Q: What does r2SCAN meta-GGA give for solute Hf at a Σ = 3 (110) twist boundary in BCC Mo (solute coverage of one atom per 0.84 nm²) (remark: this method missed its lab check)?
A: The min E_seg vs. substitutional solute in bulk Mo (E_seg < 0: segregation favored) is 0.04 eV.